Calculated properties

## free-standing rock-salt (Fm-3m) MgO(210) slab with 26 cation layers, bare
one-shot HSE06 on r2SCAN+rVV10 orbitals and geometries results
remark: this method missed its lab check; the k-mesh can miss a band edge
average bulk-referenced IP of the two surfaces: 6.41 eV

## aluminum-doped tetragonal Hf<sub>0.5</sub>Zr<sub>0.5</sub>O<sub>2</sub> (space group P42/nmc) with Al on 6.25% of its cation sites and compensating vacancies on 1.56% of its O sites, clamped to the polar phase's (111) plane at -3% biaxial strain, in its own lowest orientation, one quasi-random Hf15Zr15Al2O63 cell
GGA-PBEsol results
remark: not checked against measurements; the tetragonal cell is distorted, and is tetragonal only on average
average high-frequency dielectric constant ε<sub>∞</sub>: 5.09